Calculated properties

## Y₂Ta₃S₆ [R32, No. 155]
HSE06 results
volume: 19 Å³ per atom

## Cr5Co [Cmmm], on the lattice of V5Co
r2SCAN results
remark: doubtful
net moment: 0.5 μB per atom

## ordered Na₀.₅K₂.₅P [P3m1, No. 156]
PBEsol results
remark: without LO-TO splitting
top optical phonon: 193 cm⁻¹

## YNa₂AsO₄ [P2/m, No. 10]
HSE06+BSE results
median energy of the optical transitions: 5.822 eV

## AlB2NSb2 [P3m1]
rMS-RPBEl results
density of states within about 0.2 eV of the Fermi level: 0.062 states/eV per atom

## Rh [Fm3̄m, No. 225]
LDA results
bulk modulus: 332 GPa
experiment: bulk modulus 274.68 GPa

## C₁₈H₁₂N₂Se₂ [C2, No. 5]
r²SCAN+D3(BJ) results
remark: doubtful
mean electron mass: 1.71 electron masses

## InPdPtLa [P6₃mc, No. 186]
HSE06 results
computed band gap: 0.0 eV

## hcp Al, under uniaxial strain of +1.6% in the [0001] direction, other dimensions fixed
PBEsol results
remark: doubtful: the k-mesh, or the interpolation on it, may be too coarse
energy relative to the unstrained cell: 2.445 meV/atom
uniaxial stress, positive in tension: 2.667 GPa

## Mo₂Cu₂O₇ [P1̄, No. 2]
PBEsol results
mean electron mass: 2.28 electron masses

## AlGaAu₂Y [P4/nmm, No. 129]
MS-B86bl results
computed band gap: 0.0 eV

## RbKSc2As2O [I4mm]
revTPSS results
remark: doubtful: it includes the strain energy of another functional's geometry
energy of formation: -1.6 eV per atom

## CH₄N₂Te [P2₁2₁2, No. 18], pressure: 0.5 GPa
HSE06+D3 results
computed band gap: 2.9 eV

## CuPt₄Ti [F4̄3m, No. 216]
LDA results
density of states within about 0.2 eV of the Fermi level: 0.558 states/eV per atom

## CuIr₂LiO₆ [R3, No. 146]
MACE-MPA-0 (machine-learned potential) results
elastic constant C44: 81.22 GPa
Poisson's ratio (Hill average): 0.361
longitudinal speed of sound in a polycrystal: 5.267 km/s
transverse speed of sound in a polycrystal: 2.459 km/s
elastic Debye temperature: 379.2 K

## CoLaGe [P4/nmm, No. 129], ferromagnetic (110) planes stacked antiferromagnetically
vdW-DF-cx results
remark: doubtful: it includes the strain energy of another functional's geometry
energy relative to the ferromagnetic start: 9.46 meV per Co atom

## MgLi₂Cl₂Br₂ [Cmmm, No. 65]
r2SCAN results
computed band gap: 5.9 eV

## SnTi₃ [Pm3̄m, No. 221], under +2.25% shear between [110] and [001]
AM05 results
computed band gap: 0.0 eV

## MnFeF6 [R-3]
PBEsol results
remark: not the ground state
lowest optical phonon at the zone centre (negative if imaginary): 21.10 cm⁻¹

## PdNiCa₂O₆ [R3̄, No. 148], R3̄ atomic arrangement with 0% mixed pairs
r²SCAN-L results
remark: doubtful: it includes the strain energy of another functional's geometry
energy relative to the R3 order: 7.253 meV/atom

## Hg₂Cd₂MgSe₅ [C222₁, No. 20]
PET-MAD-S 1.6 (machine-learned potential) results
energy of formation: -0.7 eV per atom

## rosiaite-type PbSb₂O₆
PBEsol results
static permittivity: 16

## Ni₃Pd₃Co₂ [Pm, No. 6]
EAM (force field) results
volume: 13 Å³ per atom

## Sr3MgFe2O9 [P-3m1], on the lattice of Ba3MgFe2O9
TASK results
largest spin moment on one atom: 2.862 μB